Fe2Pd5 in C2/c, #15 by DFT-r2SCAN → heat of formation -0.13 eV atom⁻¹
Na3Cu2FeO6 in C2/m, #12 by r²SCAN+U → ρ 4.46 g/cm3, E_compound − E_competing phases 55 meV/atom
Ti4CoSb2 in I4/mcm, #140 by r²SCAN+rVV10 (remark: the magnetic order is undecided) → total magnetic moment per atom 0.00 μB per atom
Li4Ni3Ti3Sb2O16 in Cm, temperature: 300, grain: 50, mass of: Sb, mass: 47.9 by Boltzmann equation in r²SCAN+U, with Sb's mass set to 47.9 → mean phonon Γ/ω at 300 K (r2SCAN+U BTE, atomic mass of one species altered) 3.12 %, relative coherence contribution to the lattice thermal conductivity at 300 K (BTE, r2SCAN+U, mass of one element modified) 14.03 %, relative contribution of four-phonon processes to the scattering of heat-carrying modes at 300 K, from the r²SCAN+U Boltzmann transport equation with the atomic mass of one element modified 8.6 %, mean free path Λ50 at which the normalised cumulative κ_lat reaches 0.5 (r²SCAN+U BTE, one element's mass modified, T = 300 K) 52.5 nm
Os2TaAl in Fm-3m, #225 by HSE06, intrinsic part, bands filled at 300 K → spin Hall conductivity σSH from the HSE06 hybrid functional 16 ħ/e S/cm, σSH (HSE06, spin ∥ spin current) 0 ħ/e S/cm
Rb7O2Br3 in I4/mmm, #139 by DFT-HSE06 → calculated minimum direct energy gap 1.70 eV
PbSnO3 in R-3, temperature: 900, carriers: electrons, doping: 19 by phonons at Γ and the response to a field (r²SCAN+rVV10) → static dielectric constant used in AMSET 10.6, effective POP energy 54 meV
Ca3PbS4 in Pmmm, #47 by r²SCAN+rVV10 → Fröhlich αh 1.40, Eb of the large hole polaron 49.66 meV, m_pol* (large hole polaron) 0.463 m_0, mode-averaged longitudinal polar-optical phonon energy 35 meV, ε_static (polaron model input) 18.1
Y4Al2O9 in P21/c, (20-1) surface by DFT-r2SCAN → surface formation energy 1.34 J/m²
arsenopyrite-type RuSbTe in P2_1/c, #14 by DFT-r2SCAN → heat of formation -0.36 eV atom⁻¹
FeSi-type RuGe by Boltzmann equation in the hybrid HSE06 → proportion of lattice thermal conductivity due to interband phonon tunnelling at 300 K (Boltzmann transport, HSE06) 1.30 %, max-to-min anisotropy ratio of the phonon thermal conductivity at 300 K from HSE06 BTE calculations 1.00, HSE06-BTE phonon thermal conductivity at 300 K, minimised over all directions 11.69 W/mK, mode-averaged relative phonon linewidth ⟨Γ/ω⟩ (HSE06 + BTE, 300 K) 0.53 %, average lattice thermal conductivity at 300 K (HSE06) 11.69 W/mK
Hf2Co6B in Fm-3m by DFT-r2SCAN → total magnetic moment per atom 0.32 μB per atom
MnVO4 in Cmcm, #63, temperature: 300 by Boltzmann equation in r²SCAN+U (remark: without scattering by spins) → directionally averaged κL at 300 K (BTE, r2SCAN+U) 6.44 W/mK, smallest eigenvalue of the κ_lat tensor (r2SCAN+U, T = 300 K) 5.18 W/mK, κL,max/κL,min at 300 K from the r²SCAN+U phonon BTE 1.37
Ga2SiO5 in I41/amd, (001) surface by DFT-r2SCAN → E_vac − E_VBM 7.69 eV
Ag2TiTe3 in C2/m, #12 by DFT-r2SCAN → volume 26.9 Å^3/atom
Heusler ScPd2Al in Fm-3m by DFT-r2SCAN → total magnetic moment per atom 0.00 μB per atom